| Formula | Space group | Method | ZT_max (n-type, T = 900 K, κph scaled from 300 K) |
|---|---|---|---|
| rhombohedral MgCdO₂ | R3̄m | derived from AMSET without the carriers' screening of phonons (r2SCAN's bands fitted to HSE06's, with spin-orbit coupling), and from the phonons' Boltzmann equation (r2SCAN) | 0.075 |
| orthorhombic yttrium(III) telluride | Fddd | derived from AMSET without the carriers' screening of phonons (r2SCAN's bands fitted to HSE06's, with spin-orbit coupling), and from the phonons' Boltzmann equation (r2SCAN+rVV10) | 0.88 |